Relaxed structures from a DFT study of a Ga vacancy near the interface of pseudomorphic Al0.25Ga0.75N on GaN(0001)

They can include metastable forms and reference structures, such as a clean host or a free molecule. Learned potentials proposed many of the starting structures, and made any amorphous part.

A periodic cell (Al20Ga139N160, charge +3), relaxed in r2SCAN:
319
Lattice="12.7344 0 0 0 11.0283 0 0 0 25.7721" pbc="T T T"
N 3.175 1.839 0.675
N 6.36 1.842 0.719
N 9.542 1.841 0.672
N 12.725 1.841 0.719
N 1.581 4.595 0.719
N 4.77 4.596 0.715
N 7.95 4.598 0.711
N 11.135 4.598 0.713
N 3.175 7.354 0.716
N 6.361 7.352 0.664
N 9.539 7.354 0.709
N 12.722 7.352 0.668
N 1.583 10.109 0.721
N 4.767 10.108 0.717
N 7.953 10.108 0.71
N 11.129 10.107 0.712
Ga 7.957 0.921 1.349
Ga 11.129 0.921 1.349
Ga 9.543 3.672 1.349
Ga 1.577 6.438 1.349
Ga 4.774 6.438 1.349
Ga 6.36 9.184 1.348
Ga 12.724 9.184 1.349
Ga 1.589 0.923 1.352
Ga 4.762 0.923 1.351
Ga 3.176 3.671 1.35
Ga 6.36 3.678 1.361
Ga 12.725 3.677 1.362
Ga 7.945 6.438 1.351
Ga 11.138 6.438 1.35
Ga 3.176 9.191 1.361
Ga 9.541 9.19 1.36
N 1.591 0.919 3.301
N 4.771 0.919 3.3
N 7.958 0.917 3.299
N 11.138 0.917 3.299
N 3.182 3.674 3.3
N 6.366 3.676 3.306
N 9.548 3.674 3.299
N 12.73 3.676 3.307
N 1.587 6.434 3.3
N 4.776 6.434 3.299
N 7.955 6.434 3.3
N 11.14 6.434 3.3
N 3.181 9.189 3.307
N 6.365 9.186 3.299
N 9.547 9.188 3.306
N 12.73 9.186 3.301
Ga 3.182 1.837 3.941
Ga 6.365 1.836 3.936
Ga 9.548 1.836 3.938
Ga 12.732 1.836 3.936
Ga 1.591 4.595 3.936
Ga 4.773 4.595 3.936
Ga 7.957 4.595 3.938
Ga 11.14 4.595 3.938
Ga 3.182 7.351 3.936
Ga 6.365 7.351 3.942
Ga 9.548 7.35 3.94
Ga 12.732 7.351 3.942
Ga 1.589 10.108 3.937
Ga 4.774 10.108 3.937
Ga 7.956 10.107 3.938
Ga 11.14 10.107 3.938
N 0.004 1.834 5.891
N 3.188 1.836 5.895
N 6.37 1.835 5.892
N 9.553 1.834 5.892
N 1.597 4.593 5.892
N 4.778 4.594 5.891
N 7.962 4.594 5.896
N 11.146 4.594 5.895
N 0.004 7.348 5.899
N 3.188 7.349 5.893
N 6.372 7.349 5.898
N 9.554 7.349 5.9
N 1.597 10.105 5.894
N 4.779 10.106 5.893
N 7.963 10.105 5.896
N 11.144 10.105 5.896
Ga 1.597 0.916 6.52
Ga 4.779 0.914 6.523
Ga 7.961 0.916 6.521
Ga 11.147 0.917 6.518
Ga 0.007 3.672 6.518
Ga 3.189 3.674 6.523
Ga 6.368 3.673 6.52
Ga 9.554 3.672 6.517
Ga 1.6 6.429 6.522
Ga 4.778 6.429 6.522
Ga 7.963 6.43 6.526
Ga 11.146 6.43 6.525
Ga 0.006 9.188 6.52
Ga 3.189 9.186 6.525
Ga 6.369 9.188 6.523
Ga 9.553 9.187 6.527
N 1.603 0.914 8.482
N 4.783 0.911 8.485
N 7.965 0.914 8.483
N 11.152 0.915 8.48
N 0.014 3.671 8.482
N 3.196 3.673 8.485
N 6.371 3.671 8.484
N 9.56 3.668 8.478
N 1.608 6.429 8.485
N 4.785 6.429 8.484
N 7.969 6.429 8.497
N 11.152 6.43 8.497
N 0.011 9.187 8.483
N 3.195 9.183 8.491
N 6.374 9.186 8.487
N 9.557 9.185 8.502
Ga 0.013 1.831 9.101
Ga 3.194 1.835 9.104
Ga 6.372 1.833 9.105
Ga 9.559 1.83 9.1
Ga 1.607 4.59 9.106
Ga 4.783 4.595 9.114
Ga 7.967 4.581 9.096
Ga 11.153 4.58 9.093
Ga 3.2 7.345 9.116
Ga 9.56 7.345 9.11
Ga 0.021 7.35 9.095
Ga 6.37 7.35 9.102
Ga 1.605 10.107 9.105
Ga 4.786 10.105 9.114
Ga 7.957 10.109 9.106
Ga 11.159 10.109 9.098
N 0.017 1.826 11.069
N 3.199 1.835 11.068
N 6.375 1.83 11.07
N 9.562 1.828 11.063
N 1.613 4.592 11.074
N 4.788 4.603 11.085
N 7.973 4.575 11.062
N 11.159 4.576 11.064
N 0.033 7.35 11.067
N 3.212 7.341 11.091
N 6.377 7.349 11.074
N 9.566 7.341 11.126
N 1.607 10.104 11.072
N 4.797 10.1 11.088
N 7.957 10.109 11.086
N 11.165 10.109 11.073
Ga 11.2 6.403 11.634
Ga 9.563 9.223 11.641
Ga 1.612 0.914 11.691
Ga 4.786 0.915 11.698
Ga 7.966 0.928 11.695
Ga 11.157 0.924 11.69
Ga 0.027 3.662 11.677
Ga 3.203 3.669 11.699
Ga 6.373 3.666 11.69
Ga 9.562 3.661 11.692
Ga 1.623 6.424 11.699
Ga 4.802 6.431 11.729
Ga 7.936 6.394 11.653
Ga 0.023 9.187 11.691
Ga 3.198 9.184 11.69
Ga 6.375 9.175 11.718
N 0.026 3.668 13.638
N 6.378 3.674 13.635
N 3.198 9.181 13.65
N 1.64 0.927 13.663
N 4.757 0.926 13.669
N 8 0.939 13.67
N 11.127 0.927 13.665
N 3.205 3.641 13.672
N 9.575 3.628 13.652
N 1.594 6.447 13.677
N 7.951 6.416 13.671
N 11.214 6.43 13.67
N 4.873 6.464 13.736
N 0.015 9.148 13.668
N 6.39 9.125 13.72
N 9.561 9.196 13.666
Ga 9.572 7.325 13.844
Ga 11.159 4.555 14.242
Al 0.038 7.354 14.242
Ga 0.023 1.826 14.253
Al 3.197 1.835 14.256
Ga 6.368 1.845 14.271
Al 9.567 1.833 14.258
Ga 1.616 4.587 14.269
Ga 4.8 4.587 14.282
Ga 7.979 4.551 14.336
Al 6.454 7.332 14.319
Ga 3.221 7.351 14.278
Ga 1.612 10.107 14.27
Ga 4.781 10.106 14.268
Ga 7.954 10.129 14.262
Ga 11.175 10.112 14.254
N 3.178 1.837 16.158
N 9.581 1.817 16.163
N 0.025 1.854 16.222
N 6.328 1.869 16.237
N 7.931 4.454 16.21
N 11.195 4.531 16.216
N 1.571 4.576 16.239
N 4.814 4.584 16.249
N 0.021 7.358 16.152
N 3.238 7.388 16.248
N 1.623 10.077 16.237
N 4.732 10.084 16.236
N 7.958 10.146 16.233
N 11.126 10.08 16.225
N 6.551 7.328 16.372
Ga 1.613 0.908 16.843
Ga 4.748 0.934 16.839
Ga 7.941 1.02 16.832
Ga 11.171 0.963 16.838
Al 0.042 3.628 16.832
Ga 3.194 3.661 16.844
Al 6.391 3.69 16.809
Ga 9.51 3.684 16.809
Ga 1.66 6.422 16.843
Al 3.18 9.187 16.849
Ga 11.467 6.233 16.918
Ga 4.786 6.394 16.904
Ga 0.015 9.19 16.857
Ga 6.343 9.313 16.898
Al 9.528 9.572 16.939
N 7.766 7.057 17.056
N 7.744 6.895 18.326
N 6.331 3.684 18.722
N 12.719 3.684 18.72
N 3.157 9.196 18.737
N 9.539 9.245 18.728
N 1.612 0.943 18.798
N 11.116 0.938 18.79
N 4.707 0.959 18.795
N 7.979 0.963 18.794
N 3.165 3.648 18.8
N 9.56 3.627 18.786
N 1.521 6.456 18.789
N 4.738 6.452 18.828
N 11.141 6.456 18.761
N 6.313 9.239 18.818
N 12.719 9.156 18.799
Ga 9.549 7.413 19.321
Ga 6.322 1.821 19.421
Al 9.563 1.809 19.413
Ga 0.003 1.851 19.424
Al 3.156 1.856 19.42
Ga 1.573 4.595 19.42
Ga 4.744 4.592 19.44
Ga 11.14 4.564 19.435
Ga 3.122 7.376 19.437
Al 12.73 7.376 19.426
Al 6.197 7.453 19.395
Ga 1.583 10.121 19.426
Ga 11.165 10.132 19.443
Ga 4.699 10.154 19.442
Ga 7.936 4.29 19.471
Ga 7.919 10.153 19.451
N 6.352 7.359 21.245
N 3.165 1.845 21.299
N 9.537 1.844 21.289
N 7.909 4.582 21.337
N 9.506 7.387 21.26
N 12.706 7.356 21.29
N 6.35 1.883 21.362
N 12.717 1.882 21.366
N 1.54 4.583 21.363
N 4.787 4.581 21.374
N 11.16 4.583 21.36
N 3.156 7.398 21.374
N 1.603 10.096 21.368
N 4.716 10.1 21.377
N 7.972 10.103 21.369
N 11.092 10.093 21.367
Ga 1.583 0.928 21.994
Ga 4.744 0.933 22
Ga 7.951 0.938 21.997
Ga 11.124 0.929 21.996
Ga 3.159 3.671 21.995
Al 6.328 3.676 21.996
Ga 9.555 3.664 21.999
Al 12.726 3.679 21.99
Ga 1.561 6.437 21.995
Ga 4.756 6.441 21.983
Ga 11.121 6.444 21.968
Ga 7.925 6.452 21.957
Al 3.158 9.198 21.998
Ga 6.343 9.195 21.986
Al 9.529 9.194 21.964
Ga 12.721 9.187 21.996
N 9.535 9.182 23.843
N 1.612 0.943 23.934
N 4.729 0.945 23.936
N 7.981 0.942 23.931
N 11.093 0.94 23.931
N 3.169 3.64 23.934
N 9.535 3.64 23.926
N 6.357 3.68 23.866
N 12.718 3.68 23.867
N 1.539 6.456 23.932
N 4.798 6.459 23.921
N 7.909 6.456 23.894
N 11.153 6.46 23.907
N 3.167 9.195 23.874
N 6.353 9.15 23.921
N 12.719 9.152 23.931
Ga 4.765 4.598 24.548
Ga 7.941 4.599 24.545
Ga 11.135 4.6 24.546
Ga 3.168 7.361 24.548
Al 6.354 7.354 24.548
Ga 9.533 7.358 24.543
Ga 4.756 10.11 24.55
Ga 7.952 10.105 24.541
Ga 11.121 10.105 24.544
Al 3.17 1.842 24.56
Ga 6.355 1.845 24.554
Al 9.538 1.839 24.559
Ga 12.722 1.846 24.552
Ga 1.573 4.595 24.552
Al 12.716 7.355 24.551
Ga 1.581 10.111 24.553

A periodic cell (Al20Ga139N160, charge +1, net moment 2 μB), relaxed in r2SCAN:
319
Lattice="12.7344 0 0 0 11.0283 0 0 0 25.7721" pbc="T T T"
N 3.173 1.846 0.668
N 12.722 1.849 0.709
N 6.358 1.851 0.705
N 9.54 1.851 0.656
N 1.578 4.603 0.711
N 4.769 4.602 0.704
N 7.947 4.605 0.702
N 11.131 4.604 0.699
N 3.172 7.361 0.711
N 6.358 7.36 0.661
N 9.538 7.362 0.704
N 12.72 7.36 0.661
N 1.581 10.116 0.713
N 4.764 10.117 0.712
N 7.951 10.117 0.705
N 11.128 10.116 0.705
Ga 1.586 0.93 1.34
Ga 4.762 0.931 1.338
Ga 7.955 0.932 1.333
Ga 11.125 0.931 1.334
Ga 3.174 3.679 1.337
Ga 6.358 3.685 1.348
Ga 9.54 3.68 1.335
Ga 12.721 3.685 1.347
Ga 1.574 6.444 1.338
Ga 4.771 6.443 1.336
Ga 7.943 6.444 1.338
Ga 11.135 6.443 1.336
Ga 6.358 9.192 1.337
Ga 9.54 9.198 1.348
Ga 12.722 9.191 1.338
Ga 3.174 9.198 1.351
N 1.591 0.923 3.295
N 4.772 0.923 3.294
N 7.958 0.923 3.29
N 11.136 0.923 3.29
N 3.182 3.678 3.293
N 6.365 3.68 3.3
N 9.547 3.678 3.291
N 12.73 3.68 3.299
N 1.587 6.438 3.294
N 4.775 6.438 3.292
N 7.954 6.438 3.293
N 11.14 6.438 3.292
N 3.182 9.194 3.302
N 6.365 9.191 3.293
N 9.547 9.193 3.299
N 12.73 9.191 3.294
Ga 3.183 1.842 3.935
Ga 6.366 1.84 3.932
Ga 9.548 1.841 3.933
Ga 12.731 1.84 3.929
Ga 1.591 4.599 3.93
Ga 4.773 4.599 3.932
Ga 7.957 4.599 3.932
Ga 11.139 4.599 3.931
Ga 3.183 7.354 3.932
Ga 6.365 7.355 3.936
Ga 9.548 7.354 3.933
Ga 12.732 7.355 3.936
Ga 1.589 10.112 3.932
Ga 4.775 10.112 3.933
Ga 7.956 10.113 3.932
Ga 11.14 10.112 3.931
N 0.005 1.835 5.886
N 3.191 1.837 5.891
N 6.373 1.836 5.89
N 9.555 1.836 5.889
N 1.599 4.594 5.888
N 4.782 4.595 5.889
N 7.964 4.595 5.889
N 11.147 4.594 5.888
N 0.007 7.35 5.892
N 3.192 7.35 5.89
N 6.374 7.351 5.892
N 9.556 7.35 5.891
N 1.599 10.106 5.89
N 4.782 10.106 5.891
N 7.963 10.107 5.89
N 11.147 10.107 5.889
Ga 1.598 0.917 6.522
Ga 4.782 0.915 6.526
Ga 7.963 0.915 6.526
Ga 11.148 0.917 6.521
Ga 0.007 3.674 6.52
Ga 3.192 3.675 6.525
Ga 6.372 3.675 6.527
Ga 9.555 3.674 6.522
Ga 1.602 6.431 6.525
Ga 4.783 6.431 6.528
Ga 7.965 6.431 6.527
Ga 11.149 6.431 6.525
Ga 0.006 9.189 6.523
Ga 3.192 9.187 6.528
Ga 6.373 9.187 6.529
Ga 9.555 9.188 6.527
N 1.606 0.912 8.48
N 4.788 0.908 8.485
N 7.969 0.908 8.484
N 11.155 0.911 8.479
N 0.015 3.669 8.48
N 3.201 3.671 8.484
N 6.379 3.671 8.488
N 9.562 3.669 8.48
N 1.612 6.428 8.485
N 4.794 6.428 8.487
N 7.973 6.427 8.488
N 11.157 6.428 8.486
N 0.014 9.185 8.483
N 3.201 9.181 8.491
N 6.381 9.18 8.49
N 9.561 9.183 8.492
Ga 0.014 1.829 9.11
Ga 3.198 1.831 9.113
Ga 6.379 1.83 9.116
Ga 9.562 1.829 9.11
Ga 1.609 4.588 9.114
Ga 4.789 4.594 9.126
Ga 7.973 4.589 9.118
Ga 11.156 4.585 9.107
Ga 0.021 7.346 9.109
Ga 3.206 7.342 9.127
Ga 6.384 7.344 9.126
Ga 9.564 7.342 9.117
Ga 1.608 10.103 9.114
Ga 4.794 10.1 9.127
Ga 7.967 10.101 9.126
Ga 11.157 10.103 9.113
N 0.018 1.822 11.069
N 3.204 1.828 11.069
N 6.383 1.824 11.073
N 9.566 1.823 11.064
N 1.616 4.586 11.074
N 4.793 4.598 11.088
N 7.98 4.587 11.079
N 11.162 4.581 11.067
N 0.033 7.342 11.07
N 3.223 7.335 11.094
N 6.4 7.337 11.092
N 9.574 7.335 11.091
N 1.613 10.099 11.075
N 4.807 10.091 11.093
N 7.97 10.093 11.097
N 11.162 10.097 11.079
Ga 1.614 0.91 11.705
Ga 4.793 0.907 11.712
Ga 7.975 0.914 11.71
Ga 11.158 0.912 11.704
Ga 0.024 3.662 11.689
Ga 3.207 3.664 11.711
Ga 6.384 3.664 11.704
Ga 9.568 3.659 11.706
Ga 1.625 6.42 11.71
Ga 7.982 6.412 11.725
Ga 11.181 6.416 11.679
Ga 0.024 9.18 11.704
Ga 3.205 9.178 11.706
Ga 6.387 9.161 11.745
Ga 9.57 9.18 11.692
Ga 4.819 6.428 11.751
N 0.029 3.66 13.639
N 6.38 3.662 13.638
N 1.641 0.923 13.668
N 4.76 0.914 13.673
N 8.005 0.924 13.672
N 11.131 0.919 13.666
N 3.207 3.63 13.674
N 9.581 3.619 13.653
N 1.608 6.44 13.677
N 7.993 6.426 13.723
N 11.229 6.427 13.664
N 4.888 6.455 13.747
N 0.023 9.144 13.669
N 6.396 9.106 13.736
N 3.206 9.172 13.658
N 9.572 9.171 13.679
Ga 9.616 7.319 14.197
Ga 0.019 1.823 14.275
Al 3.2 1.825 14.27
Ga 6.376 1.832 14.288
Al 9.569 1.826 14.271
Ga 1.616 4.58 14.282
Ga 4.803 4.575 14.297
Ga 11.163 4.559 14.26
Al 0.05 7.346 14.258
Ga 3.232 7.34 14.302
Ga 1.616 10.1 14.284
Ga 4.792 10.092 14.293
Ga 7.969 10.11 14.285
Ga 11.174 10.102 14.279
Ga 7.983 4.547 14.356
Al 6.475 7.311 14.379
N 3.178 1.825 16.165
N 6.335 1.828 16.241
N 9.579 1.803 16.161
N 0.006 1.864 16.235
N 7.918 4.402 16.214
N 1.566 4.568 16.24
N 11.179 4.569 16.217
N 0.036 7.351 16.154
N 1.629 10.078 16.244
N 7.981 10.099 16.241
N 11.116 10.067 16.239
N 4.803 4.559 16.251
N 3.24 7.37 16.263
N 4.742 10.065 16.25
N 6.549 7.3 16.434
Ga 1.599 0.914 16.848
Ga 11.146 0.928 16.847
Ga 7.963 0.964 16.836
Al 0.007 3.664 16.835
Ga 3.183 3.653 16.849
Al 6.379 3.654 16.817
Ga 9.518 3.675 16.811
Ga 1.624 6.418 16.849
Ga 11.228 6.391 16.81
Ga 0.011 9.179 16.849
Ga 4.752 0.91 16.852
Ga 4.808 6.376 16.915
Al 3.185 9.175 16.857
Ga 6.365 9.251 16.904
Al 9.528 9.31 16.876
N 7.807 7.02 17.131
N 7.772 6.634 18.53
N 6.317 3.683 18.716
N 12.709 3.689 18.723
N 11.118 6.477 18.744
N 3.156 9.2 18.745
N 9.527 9.22 18.72
N 1.603 0.947 18.803
N 4.711 0.959 18.806
N 7.974 0.96 18.793
N 11.091 0.952 18.799
N 3.153 3.647 18.804
N 9.529 3.665 18.777
N 1.518 6.46 18.797
N 4.746 6.458 18.843
N 6.321 9.218 18.833
N 12.712 9.164 18.798
Ga 7.905 4.612 19.268
Ga 9.499 7.391 19.341
Al 3.155 1.853 19.414
Ga 6.342 1.858 19.406
Al 9.53 1.862 19.397
Ga 12.716 1.858 19.41
Ga 1.559 4.599 19.412
Ga 4.745 4.59 19.424
Ga 11.118 4.599 19.388
Ga 3.127 7.373 19.429
Al 6.251 7.427 19.408
Al 12.701 7.37 19.395
Ga 1.574 10.121 19.417
Ga 4.718 10.147 19.435
Ga 7.931 10.146 19.426
Ga 11.131 10.129 19.415
N 3.159 1.853 21.299
N 9.527 1.861 21.282
N 7.895 4.628 21.261
N 11.153 4.599 21.339
N 6.339 7.374 21.275
N 9.505 7.402 21.295
N 12.699 7.365 21.278
N 6.347 1.895 21.358
N 12.711 1.891 21.362
N 1.533 4.59 21.363
N 4.778 4.59 21.369
N 3.149 7.407 21.376
N 1.597 10.104 21.368
N 4.712 10.111 21.381
N 7.97 10.112 21.365
N 11.084 10.104 21.358
Al 6.351 3.703 21.942
Ga 9.515 3.702 21.931
Ga 1.574 0.938 21.978
Ga 4.747 0.947 21.981
Ga 7.946 0.948 21.972
Ga 11.11 0.943 21.969
Ga 3.156 3.681 21.98
Al 12.708 3.692 21.968
Ga 1.551 6.448 21.975
Ga 4.75 6.45 21.972
Ga 7.92 6.455 21.953
Ga 11.113 6.453 21.951
Al 3.155 9.207 21.986
Ga 6.341 9.206 21.976
Al 9.524 9.202 21.957
Ga 12.709 9.195 21.973
N 6.358 3.695 23.838
N 9.532 9.196 23.846
N 1.608 0.952 23.929
N 4.725 0.956 23.93
N 7.977 0.953 23.921
N 11.088 0.952 23.92
N 3.164 3.649 23.929
N 9.525 3.655 23.892
N 12.712 3.69 23.857
N 1.533 6.465 23.925
N 4.792 6.468 23.921
N 7.904 6.467 23.903
N 11.151 6.47 23.904
N 3.164 9.204 23.871
N 6.349 9.163 23.923
N 12.714 9.161 23.922
Al 3.166 1.851 24.545
Ga 6.353 1.862 24.527
Al 9.533 1.857 24.529
Ga 12.715 1.856 24.532
Ga 1.567 4.604 24.534
Ga 4.767 4.604 24.525
Ga 7.939 4.608 24.525
Ga 11.122 4.607 24.518
Ga 3.163 7.368 24.534
Al 6.349 7.365 24.537
Ga 9.53 7.368 24.528
Al 12.711 7.363 24.537
Ga 1.575 10.119 24.537
Ga 4.754 10.122 24.536
Ga 7.948 10.119 24.528
Ga 11.118 10.118 24.527

A periodic cell (Al20Ga139N160, charge -3), relaxed in r2SCAN:
319
Lattice="12.7344 0 0 0 11.0283 0 0 0 25.7721" pbc="T T T"
N 3.18 1.839 0.668
N 6.364 1.84 0.712
N 9.549 1.838 0.666
N 12.732 1.841 0.713
N 1.587 4.596 0.713
N 4.773 4.594 0.713
N 7.954 4.596 0.697
N 11.143 4.595 0.711
N 3.179 7.357 0.714
N 6.365 7.353 0.653
N 9.547 7.355 0.697
N 12.733 7.355 0.668
N 1.591 10.11 0.712
N 4.769 10.11 0.713
N 7.958 10.111 0.712
N 11.14 10.11 0.712
Ga 1.593 0.923 1.33
Ga 4.768 0.923 1.329
Ga 7.961 0.923 1.327
Ga 11.134 0.923 1.329
Ga 3.181 3.672 1.33
Ga 6.368 3.68 1.333
Ga 9.545 3.674 1.32
Ga 12.731 3.678 1.341
Ga 1.584 6.438 1.33
Ga 4.781 6.439 1.322
Ga 7.952 6.437 1.315
Ga 11.141 6.439 1.32
Ga 3.18 9.192 1.342
Ga 6.365 9.183 1.321
Ga 9.548 9.188 1.332
Ga 12.731 9.186 1.329
N 1.591 0.921 3.29
N 4.77 0.921 3.289
N 7.959 0.922 3.288
N 11.139 0.921 3.289
N 3.18 3.675 3.29
N 6.365 3.678 3.291
N 9.548 3.675 3.283
N 12.732 3.677 3.297
N 1.587 6.435 3.289
N 4.775 6.436 3.285
N 7.955 6.436 3.28
N 11.142 6.436 3.284
N 3.18 9.192 3.297
N 6.364 9.189 3.284
N 9.549 9.191 3.291
N 12.732 9.19 3.289
Ga 3.181 1.839 3.931
Ga 6.365 1.839 3.924
Ga 9.548 1.841 3.927
Ga 12.732 1.838 3.928
Ga 1.59 4.596 3.927
Ga 4.774 4.597 3.923
Ga 7.958 4.598 3.92
Ga 11.138 4.597 3.922
Ga 3.182 7.352 3.925
Ga 6.366 7.353 3.925
Ga 9.548 7.352 3.921
Ga 12.731 7.353 3.928
Ga 1.588 10.111 3.928
Ga 4.775 10.11 3.925
Ga 7.956 10.11 3.922
Ga 11.14 10.11 3.925
N 3.181 1.838 5.882
N 6.365 1.839 5.876
N 9.55 1.839 5.878
N 12.733 1.838 5.881
N 1.59 4.596 5.88
N 4.773 4.596 5.877
N 7.958 4.596 5.874
N 11.141 4.596 5.876
N 3.181 7.353 5.878
N 6.365 7.353 5.876
N 9.549 7.353 5.874
N 12.733 7.353 5.88
N 1.589 10.111 5.881
N 4.774 10.11 5.878
N 7.957 10.11 5.875
N 11.141 10.111 5.878
Ga 1.589 0.919 6.529
Ga 4.774 0.92 6.525
Ga 7.957 0.92 6.521
Ga 11.14 0.92 6.525
Ga 3.182 3.677 6.525
Ga 6.366 3.677 6.522
Ga 9.548 3.678 6.522
Ga 12.732 3.677 6.525
Ga 1.59 6.434 6.525
Ga 4.774 6.434 6.523
Ga 7.958 6.434 6.521
Ga 11.14 6.434 6.523
Ga 3.182 9.191 6.525
Ga 6.366 9.191 6.523
Ga 9.549 9.191 6.522
Ga 12.732 9.191 6.526
N 1.59 0.918 8.475
N 4.774 0.92 8.47
N 7.957 0.921 8.466
N 11.142 0.92 8.471
N -0.001 3.676 8.473
N 3.18 3.676 8.47
N 6.366 3.676 8.468
N 9.549 3.677 8.466
N 1.59 6.433 8.471
N 4.773 6.434 8.467
N 7.958 6.434 8.464
N 11.141 6.434 8.467
N -0.001 9.191 8.472
N 3.181 9.191 8.473
N 6.365 9.192 8.467
N 9.55 9.191 8.469
Ga 3.183 1.838 9.126
Ga 6.367 1.838 9.125
Ga 9.548 1.84 9.123
Ga 12.732 1.837 9.128
Ga 1.591 4.596 9.126
Ga 4.773 4.596 9.12
Ga 7.959 4.598 9.124
Ga 11.139 4.597 9.123
Ga 3.183 7.351 9.125
Ga 6.368 7.353 9.121
Ga 9.548 7.351 9.125
Ga 12.732 7.352 9.124
Ga 1.589 10.109 9.13
Ga 4.775 10.111 9.125
Ga 7.957 10.113 9.121
Ga 11.142 10.11 9.126
N -0.001 1.835 11.071
N 3.183 1.837 11.066
N 6.366 1.835 11.065
N 9.55 1.838 11.059
N 1.593 4.597 11.069
N 4.77 4.594 11.056
N 7.961 4.598 11.059
N 11.141 4.596 11.059
N 0 7.353 11.061
N 3.181 7.351 11.064
N 6.367 7.353 11.053
N 9.55 7.351 11.059
N 1.589 10.109 11.074
N 4.774 10.112 11.065
N 7.957 10.116 11.057
N 11.146 10.111 11.066
Ga 1.592 0.919 11.729
Ga 4.777 0.919 11.734
Ga 7.96 0.922 11.732
Ga 11.136 0.92 11.731
Ga 3.186 3.676 11.728
Ga 6.368 3.68 11.717
Ga 9.548 3.679 11.732
Ga 12.73 3.679 11.717
Ga 1.59 6.437 11.732
Ga 4.779 6.432 11.722
Ga 7.958 6.434 11.744
Ga 11.138 6.434 11.732
Ga 3.187 9.187 11.723
Ga 6.371 9.189 11.723
Ga 9.546 9.189 11.718
Ga 12.729 9.186 11.733
N 0.003 3.673 13.649
N 6.358 3.679 13.633
N 4.801 6.441 13.649
N 6.373 9.168 13.65
N 9.544 9.2 13.634
N 1.622 0.932 13.677
N 4.742 0.935 13.675
N 7.989 0.949 13.675
N 11.111 0.937 13.673
N 3.179 3.637 13.673
N 9.56 3.643 13.657
N 11.177 6.444 13.657
N 1.562 6.451 13.674
N 7.925 6.454 13.664
N 3.187 9.185 13.656
N 12.731 9.151 13.678
Al 3.186 1.836 14.291
Ga 12.73 1.838 14.305
Ga 6.368 1.857 14.318
Al 9.548 1.854 14.301
Ga 1.591 4.596 14.305
Ga 4.786 4.599 14.305
Ga 11.133 4.601 14.305
Ga 3.202 7.343 14.325
Al 12.722 7.343 14.301
Al 6.372 7.353 14.328
Ga 1.593 10.098 14.309
Ga 4.79 10.098 14.324
Ga 7.96 10.108 14.309
Ga 11.125 10.1 14.319
Ga 7.955 4.617 14.375
Ga 9.53 7.347 14.375
N 6.201 7.453 16.108
N 3.171 1.845 16.179
N 9.578 1.816 16.183
N 7.921 4.383 16.206
N 11.184 4.572 16.249
N 0.03 7.339 16.182
N 9.716 7.494 16.206
N 6.334 1.845 16.262
N 0.012 1.883 16.255
N 1.561 4.573 16.255
N 4.798 4.569 16.251
N 3.16 7.374 16.265
N 1.622 10.089 16.258
N 4.724 10.114 16.264
N 7.992 10.106 16.252
N 11.136 10.127 16.262
Ga 7.965 0.932 16.843
Al 6.392 3.684 16.841
Ga 9.515 3.698 16.84
Ga 4.843 6.451 16.847
Ga 11.101 6.452 16.84
Ga 6.384 9.132 16.845
Al 3.192 9.175 16.846
Al 9.555 9.169 16.84
Ga 12.721 9.164 16.844
Ga 1.597 0.92 16.853
Ga 4.757 0.915 16.859
Ga 11.143 0.93 16.859
Ga 3.19 3.677 16.854
Al 12.728 3.685 16.851
Ga 1.587 6.436 16.858
N 0.002 3.676 18.75
N 6.355 3.664 18.749
N 3.18 9.187 18.749
N 9.556 9.207 18.748
N 1.623 0.937 18.819
N 4.732 0.939 18.826
N 7.991 0.942 18.817
N 11.117 0.941 18.826
N 3.18 3.638 18.82
N 9.561 3.629 18.816
N 1.558 6.449 18.826
N 4.8 6.45 18.825
N 11.187 6.449 18.816
N 0.001 9.15 18.817
N 6.363 9.163 18.824
N 7.923 6.454 19.097
Al 3.182 1.841 19.411
Ga 6.367 1.849 19.402
Al 9.549 1.845 19.403
Ga 12.732 1.849 19.409
Ga 1.585 4.593 19.409
Ga 4.792 4.598 19.402
Ga 7.955 4.625 19.353
Ga 11.134 4.6 19.398
Al 6.387 7.343 19.398
Ga 9.522 7.342 19.352
Al 12.727 7.346 19.405
Ga 3.19 7.35 19.404
Ga 1.596 10.101 19.403
Ga 4.775 10.103 19.402
Ga 7.964 10.1 19.397
Ga 11.132 10.103 19.404
N 3.176 1.842 21.31
N 9.553 1.832 21.307
N 0.003 7.354 21.307
N 6.317 7.381 21.333
N 0.001 1.88 21.381
N 6.359 1.869 21.38
N 7.923 4.535 21.392
N 1.556 4.577 21.381
N 4.803 4.576 21.382
N 11.176 4.576 21.379
N 3.171 7.393 21.38
N 9.584 7.413 21.392
N 1.621 10.093 21.377
N 4.73 10.099 21.38
N 7.989 10.093 21.38
N 11.115 10.098 21.38
Ga 7.951 6.438 21.833
Ga 1.594 0.924 21.965
Ga 4.764 0.923 21.962
Ga 7.963 0.922 21.958
Ga 11.135 0.924 21.962
Ga 3.183 3.674 21.965
Al 6.369 3.673 21.965
Ga 9.542 3.67 21.957
Al 12.728 3.681 21.968
Ga 1.581 6.44 21.963
Ga 4.773 6.442 21.968
Ga 11.141 6.443 21.958
Al 3.18 9.19 21.966
Ga 6.359 9.19 21.966
Al 9.553 9.19 21.964
Ga 12.73 9.182 21.961
N 1.624 0.94 23.935
N 4.734 0.941 23.935
N 7.991 0.944 23.933
N 11.107 0.941 23.935
N 3.177 3.636 23.936
N 9.554 3.634 23.936
N -0.001 3.676 23.871
N 6.356 3.673 23.874
N 1.553 6.454 23.936
N 4.799 6.452 23.941
N 7.919 6.456 23.89
N 11.18 6.452 23.937
N 3.179 9.191 23.871
N 6.363 9.16 23.94
N 9.549 9.201 23.873
N 12.732 9.151 23.934
Al 3.18 1.84 24.534
Ga 6.364 1.844 24.52
Al 9.548 1.842 24.531
Ga 12.731 1.844 24.522
Ga 1.585 4.595 24.522
Ga 4.775 4.594 24.522
Ga 7.953 4.608 24.49
Ga 11.142 4.595 24.518
Al 6.373 7.349 24.507
Ga 3.18 7.356 24.523
Ga 9.536 7.351 24.49
Al 12.729 7.352 24.533
Ga 1.591 10.107 24.522
Ga 4.769 10.109 24.522
Ga 7.96 10.112 24.519
Ga 11.136 10.108 24.521
